First-principles data

At the r2SCAN+rVV10 level, In$_{7}$Te$_{10}$ in R32, no. 155 shows a ΔH$_{f}$ of -0.4 eV atom⁻¹.
According to DFT-r2SCAN, lead aluminate (PbAl$_{2}$O$_{4}$) in Ama2, no. 40 has a ΔH$_{f}$ of -2.7 eV atom⁻¹.
At the r2SCAN+U level, Ag$_{2}$CuFeO$_{4}$ in P2/m, no. 10 shows a ΔH$_{f}$ of -0.8 eV atom⁻¹.
At the r2SCAN+U+rVV10 level, TiSiO$_{3}$ in C2/m, no. 12 shows a ΔH$_{f}$ of -2.9 eV atom⁻¹.
According to r2SCAN+rVV10, USe2Br2 in P-1 has a ΔH$_{f}$ of -1.3 eV atom⁻¹.
At the DFT-r2SCAN level, scandium monogermanide (ScGe) in Cmcm, no. 63 shows a ΔH$_{f}$ of -0.9 eV atom⁻¹.
At the HSE06+D3 level, Ge3As2O9 in P63/m shows a ΔH$_{f}$ of -1.5 eV atom⁻¹.
At the DFT-r2SCAN level, Sc$_{12}$Ni$_{6}$Bi in R-3, no. 148 shows a ΔH$_{f}$ of -0.4 eV atom⁻¹.
According to r2SCAN+rVV10, Sc$_{2}$SnTe$_{4}$ in R-3m, no. 166 has a ΔH$_{f}$ of -1.0 eV atom⁻¹.
At the r2SCAN+rVV10 level, Cs4V2O7 in C2/m shows a ΔH$_{f}$ of -2.5 eV atom⁻¹.
According to DFT-r2SCAN, Zr$_{2}$CuAl$_{5}$ in Pbam, no. 55 has a ΔH$_{f}$ of -0.5 eV atom⁻¹.
According to DFT-r2SCAN, AlTaO4 in Pbcn has a ΔH$_{f}$ of -3.2 eV atom⁻¹.